Task: estimate the DFT (r2SCAN) result for Zn3PtNb2 (P63/mmc).
Answer: absorption of a small sphere in water (400 to 700 nm) 15 μm²/μm³ and absorption of a small sphere in water (700 to 1350 nm) 4.2 μm²/μm³

Q: What does DFT (r2SCAN) give for In8Pd3Sr3 (Immm)?
A: The absorption of a small sphere in water (400 to 700 nm) is 16 μm²/μm³ and the absorption of a small sphere in water (700 to 1350 nm) is 4.6 μm²/μm³.

Task: estimate the DFT (r2SCAN) result for NiMoV (P4/nmm).
Answer: absorption of a small sphere in water (400 to 700 nm) 8.4 μm²/μm³ and absorption of a small sphere in water (700 to 1350 nm) 2.5 μm²/μm³

Q: What does DFT (r2SCAN) give for Ag3Zn2Ga3 (P-1)?
A: The absorption of a small sphere in water (400 to 700 nm) is 11 μm²/μm³ and the absorption of a small sphere in water (700 to 1350 nm) is 2.5 μm²/μm³.

Q: What does DFT (r2SCAN) give for Au3Sr5 (I4/mcm)?
A: The absorption of a small sphere in water (400 to 700 nm) is 60 μm²/μm³ and the absorption of a small sphere in water (700 to 1350 nm) is 5.5 μm²/μm³.

Q: What does DFT (r2SCAN) give for Cu3MgBa2As4 (P-4m2)?
A: The absorption of a small sphere in water (400 to 700 nm) is 10 μm²/μm³ and the absorption of a small sphere in water (700 to 1350 nm) is 11 μm²/μm³.

Task: estimate the DFT (r2SCAN) result for Nb3Hf (Cmcm).
Answer: absorption of a small sphere in water (400 to 700 nm) 16 μm²/μm³ and absorption of a small sphere in water (700 to 1350 nm) 3.1 μm²/μm³

Q: What does DFT (r2SCAN) give for CuAl3 (P42/n)?
A: The absorption of a small sphere in water (400 to 700 nm) is 5.3 μm²/μm³ and the absorption of a small sphere in water (700 to 1350 nm) is 1.8 μm²/μm³.

Task: estimate the DFT (r2SCAN) result for BaAuGe (P-6m2).
Answer: absorption of a small sphere in water (400 to 700 nm) 29 μm²/μm³ and absorption of a small sphere in water (700 to 1350 nm) 5.1 μm²/μm³

Q: What does DFT (r2SCAN) give for Al3Zn2La3 (Cmcm)?
A: The absorption of a small sphere in water (400 to 700 nm) is 15 μm²/μm³ and the absorption of a small sphere in water (700 to 1350 nm) is 4.4 μm²/μm³.

Task: estimate the DFT (r2SCAN) result for ordered BaPd2In1.5Ga0.5 (P-4m2).
Answer: absorption of a small sphere in water (400 to 700 nm) 33 μm²/μm³ and absorption of a small sphere in water (700 to 1350 nm) 4.7 μm²/μm³

Task: estimate the DFT (r2SCAN) result for Ag2Sr2Ba (P4/mbm).
Answer: absorption of a small sphere in water (400 to 700 nm) 42 μm²/μm³ and absorption of a small sphere in water (700 to 1350 nm) 7.1 μm²/μm³

Task: estimate the DFT (r2SCAN) result for IrNiSc2 (P4/mmm).
Answer: absorption of a small sphere in water (400 to 700 nm) 21 μm²/μm³ and absorption of a small sphere in water (700 to 1350 nm) 6.4 μm²/μm³

Task: estimate the DFT (r2SCAN) result for CuCoZr6 (I4/mmm).
Answer: absorption of a small sphere in water (400 to 700 nm) 15 μm²/μm³ and absorption of a small sphere in water (700 to 1350 nm) 4.1 μm²/μm³

Q: What does DFT (r2SCAN) give for anti-ThCr2Si2-type Er2BiO2 (I4/mmm)?
A: The absorption of a small sphere in water (400 to 700 nm) is 29 μm²/μm³ and the absorption of a small sphere in water (700 to 1350 nm) is 2.3 μm²/μm³.

Task: estimate the DFT (r2SCAN) result for PrP2 (P21/c).
Answer: absorption of a small sphere in water (400 to 700 nm) 7.4 μm²/μm³ and absorption of a small sphere in water (700 to 1350 nm) 1.5 μm²/μm³

Q: What does DFT (r2SCAN) give for Ga5CoSc (P4/mmm)?
A: The absorption of a small sphere in water (400 to 700 nm) is 9.3 μm²/μm³ and the absorption of a small sphere in water (700 to 1350 nm) is 5.3 μm²/μm³.

Task: estimate the DFT (r2SCAN) result for LaIrPN (P4/nmm).
Answer: absorption of a small sphere in water (400 to 700 nm) 10 μm²/μm³ and absorption of a small sphere in water (700 to 1350 nm) 5.6 μm²/μm³

Q: What does DFT (r2SCAN) give for AlMn2Si (Pmmm)?
A: The absorption of a small sphere in water (400 to 700 nm) is 13 μm²/μm³ and the absorption of a small sphere in water (700 to 1350 nm) is 4.8 μm²/μm³.

Task: estimate the DFT (r2SCAN) result for Ga3Rh2Ca (Cmcm).
Answer: absorption of a small sphere in water (400 to 700 nm) 25 μm²/μm³ and absorption of a small sphere in water (700 to 1350 nm) 6.1 μm²/μm³

Q: What does DFT (r2SCAN) give for In2Pt8As (P4/mmm)?
A: The absorption of a small sphere in water (400 to 700 nm) is 12 μm²/μm³ and the absorption of a small sphere in water (700 to 1350 nm) is 2.5 μm²/μm³.

Task: estimate the DFT (r2SCAN) result for V12MoRu3 (P4/mmm).
Answer: absorption of a small sphere in water (400 to 700 nm) 9.1 μm²/μm³ and absorption of a small sphere in water (700 to 1350 nm) 3.5 μm²/μm³

Task: estimate the DFT (r2SCAN) result for Cu4CaAs2 (P42/mnm).
Answer: absorption of a small sphere in water (400 to 700 nm) 15 μm²/μm³ and absorption of a small sphere in water (700 to 1350 nm) 5.4 μm²/μm³

Q: What does DFT (r2SCAN) give for Sn2Zn2La (Cmcm)?
A: The absorption of a small sphere in water (400 to 700 nm) is 13 μm²/μm³ and the absorption of a small sphere in water (700 to 1350 nm) is 3.8 μm²/μm³.

Q: What does DFT (r2SCAN) give for ordered Ba0.5Sr0.5Ge2 (Immm)?
A: The absorption of a small sphere in water (400 to 700 nm) is 14 μm²/μm³ and the absorption of a small sphere in water (700 to 1350 nm) is 12 μm²/μm³.

Task: estimate the DFT (r2SCAN) result for Hf6ON (P-31c).
Answer: absorption of a small sphere in water (400 to 700 nm) 14 μm²/μm³ and absorption of a small sphere in water (700 to 1350 nm) 5.3 μm²/μm³

Q: What does r2SCAN+rVV10 give for AgS4 (C2/m)?
A: The absorption of a small sphere in water (400 to 700 nm) is 11 μm²/μm³ and the absorption of a small sphere in water (700 to 1350 nm) is 14 μm²/μm³.

Task: estimate the DFT (r2SCAN) result for Pd3Mg2Sc2 (R-3m).
Answer: absorption of a small sphere in water (400 to 700 nm) 26 μm²/μm³ and absorption of a small sphere in water (700 to 1350 nm) 5.1 μm²/μm³

Task: estimate the DFT (r2SCAN) result for PdZn2In (P63/mmc).
Answer: absorption of a small sphere in water (400 to 700 nm) 11 μm²/μm³ and absorption of a small sphere in water (700 to 1350 nm) 5.7 μm²/μm³

Q: What does DFT (r2SCAN) give for Mg8Sc (I4/mmm)?
A: The absorption of a small sphere in water (400 to 700 nm) is 9.8 μm²/μm³ and the absorption of a small sphere in water (700 to 1350 nm) is 2.7 μm²/μm³.

Q: What does DFT (r2SCAN) give for SnNi2Ti2 (P4/mbm)?
A: The absorption of a small sphere in water (400 to 700 nm) is 12 μm²/μm³ and the absorption of a small sphere in water (700 to 1350 nm) is 3.9 μm²/μm³.

Q: What does DFT (r2SCAN) give for CuIrCa (Imma)?
A: The absorption of a small sphere in water (400 to 700 nm) is 18 μm²/μm³ and the absorption of a small sphere in water (700 to 1350 nm) is 4.5 μm²/μm³.